DFT results

HSE06 ΔSCF on r²SCAN+rVV10 geometries predicts that a Cl atom (bonded to Si, and to Hf of the surface; accepting an H bond from O; one of 2 alike) of intact adsorbed SiCl4 on hydroxylated (001) surface of monoclinic HfO2 with 7.6 bridging OH groups per nm² (coverage = 0.95/nm2) (remark: not checked against measurements) has a core-level Cl 2p3/2 binding-energy shift (relative to Cl bonded to Si in gaseous SiCl4) of -2.78 eV.
HSE06 ΔSCF on r²SCAN+rVV10 geometries gives a Cl atom (bonded to Mo; Cl-Mo 2.28 Å) of intact adsorbed MoOCl4 on bare (-111) surface of monoclinic ZrO2 (coverage = 0.75/nm2) (remark: not checked against measurements; partly dissociated, with a bond stretched by over 18%) a core-level Cl 2p3/2 binding-energy shift (relative to Cl bonded to Mo in gaseous MoOCl4) of -1.67 eV.
r²SCAN ΔSCF on r²SCAN+rVV10 geometries gives a Cl atom (bonded to Mo; one of 2 alike) of intact adsorbed MoOCl4 on TiO2(101) (anatase, clean surface) (coverage = 0.86/nm2) (remark: not checked against measurements; partly dissociated, with a bond stretched by over 18%; at best metastable, as a reacted form is lower; less sure, as electrons probably drifted into a level that the hole pulls down) a core-level Cl 2p3/2 binding-energy shift (relative to Cl bonded to Mo in gaseous MoOCl4) of -1.83 eV and a final-state (screening) part of the Cl 2p3/2 shift (relative to Cl bonded to Mo in gaseous MoOCl4) of -1.34 eV.